Computed values

crystal, symmetry, system, method, remark, result
Al5Ga2Ca2, P4/mmm, -, rev-vdW-DF2, -, electronic density of states near the Fermi level (within about 0.4 eV) 0.336 states/eV per atom
AgReF6, R-3, "neutral native Ag interstitial (Ag_i), supercell of 32 atoms", DFT-PBEsol, doubtful, electronic density of states near the Fermi level (within about 0.4 eV) 0.478 states/eV per atom; spin polarization around the Fermi energy 99.95 %; cell spin magnetic moment 9 Bohr magnetons
In6As5Sb, P-1, "neutral In-site vacancy (VIn) (next to 6 As), supercell of 24 atoms", DFT-HSE06, -, electronic density of states near the Fermi level (within about 0.4 eV) 0.467 states/eV per atom
La2Cu2Ga, C2/m, "Au substituting for Cu, 1 in 14", r2SCAN+D4, -, electronic density of states near the Fermi level (within about 0.4 eV) 0.799 states/eV per atom
VFe4Ga3, I4/mmm, "Cd substituting for Ga (site 2 of 2), 1 in 15", DFT-PBEsol, -, electronic density of states near the Fermi level (within about 0.4 eV) 0.939 states/eV per atom; spin polarization around the Fermi energy -36.82 %; cell spin magnetic moment 6.551 Bohr magnetons; maximum local spin moment 0.632 Bohr magnetons
PdRuSi4, R-3m, "neutral Ru-site vacancy (VRu), supercell of 24 atoms", DFT-PBEsol, -, electronic density of states near the Fermi level (within about 0.4 eV) 0.359 states/eV per atom
Hf3MoC4, P-1, "Si substituting for C (next to 5 Hf and 1 Mo), 1 in 16", DFT-PBEsol, -, electronic density of states near the Fermi level (within about 0.4 eV) 0.336 states/eV per atom
Cu2O3, Cmmm, -, DFT-PBEsol, -, electronic density of states near the Fermi level (within about 0.4 eV) 0.646 states/eV per atom; spin polarization around the Fermi energy -2.33 %; maximum local spin moment 0.166 Bohr magnetons
Ti4Pd2Si3Ge, Amm2, -, DFT-r2SCAN, -, electronic density of states near the Fermi level (within about 0.4 eV) 0.554 states/eV per atom; G_VRH 96.66 GPa; Hill-averaged Young's modulus 242.0 GPa; alloy formation enthalpy from the P4/mbm parent compounds Ti2PdSi2 and Ti2PdGe2 2.116 meV per atom; ν (Hill average) 0.252; polycrystalline longitudinal sound velocity 6.841 km s⁻¹
Sn3Pt12Sc, P4/mmm, "neutral Sn-site vacancy (VSn) (site 2 of 2), supercell of 32 atoms", HISS, -, electronic density of states near the Fermi level (within about 0.4 eV) 0.452 states/eV per atom
Ti6Ba2O13, C2/m, "Lu atom occupying a Ti lattice site (LuTi) (site 3 of 3), site fraction 1/12", HSE12, -, electronic density of states near the Fermi level (within about 0.4 eV) 0.074 states/eV per atom
Al3CuPd2, P-3m1, "neutral Al-site vacancy (VAl) (14-fold site), supercell of 36 atoms", N12, -, electronic density of states near the Fermi level (within about 0.4 eV) 0.251 states/eV per atom
RhTa, Pmma, -, SOGGA, -, electronic density of states near the Fermi level (within about 0.4 eV) 0.828 states/eV per atom
SrSc2In3, P4/mmm, "neutral Sc-on-In antisite (13-fold site), 24-atom cell", DFT-HSE06, -, electronic density of states near the Fermi level (within about 0.4 eV) 0.659 states/eV per atom
Zr3Se2Te4, P-3m1, "neutral Zr-site vacancy (VZr) (next to 6 Te), supercell of 36 atoms", rVV10, -, electronic density of states near the Fermi level (within about 0.4 eV) 0.442 states/eV per atom
As3Se2, R-3m, -, MS0, -, electronic density of states near the Fermi level (within about 0.4 eV) 0.412 states/eV per atom
Ti3CuAl2, P2/m, -, DFT-PBEsol, -, electronic density of states near the Fermi level (within about 0.4 eV) 0.963 states/eV per atom
MnMoV2, Fm-3m, "Ti atom occupying a vanadium lattice site (Ti_V), doped with 12.5% titanium", DFT-HSE06, -, electronic density of states near the Fermi level (within about 0.4 eV) 0.589 states/eV per atom
WTaN, P3m1, "neutral native N interstitial (N_i), supercell of 27 atoms", DFT-PBEsol, -, electronic density of states near the Fermi level (within about 0.4 eV) 0.564 states/eV per atom
Au4Ti, C2/m, "Ga atom occupying an Au lattice site (GaAu), site fraction 1/24", DFT-PBEsol, -, electronic density of states near the Fermi level (within about 0.4 eV) 0.735 states/eV per atom
BaIrGa6, P4/mmm, -, BEEF-vdW, -, electronic density of states near the Fermi level (within about 0.4 eV) 0.398 states/eV per atom
Rh2LaB2N, I4/mmm, -, MS-PBEl, -, electronic density of states near the Fermi level (within about 0.4 eV) 0.166 states/eV per atom
SnInSb, R3m, "Pt atom occupying an In lattice site (PtIn) (site 1 of 2), site fraction 1/8", rev-vdW-DF2, -, electronic density of states near the Fermi level (within about 0.4 eV) 0.426 states/eV per atom
Pt6S7O, R32, -, r2SCAN-L, -, electronic density of states near the Fermi level (within about 0.4 eV) 1.008 states/eV per atom